Simulation summary

According to SevenNet-0 (machine-learned potential), orthorhombic RuTaSi (#46) (-1% equibiaxial strain in (001)) has a volume of 14.7 Å³/atom. According to PET-OMat-S (machine-learned potential), cubic CoAl<sub>3</sub> (#221) has a volume of 13.6 Å³/atom.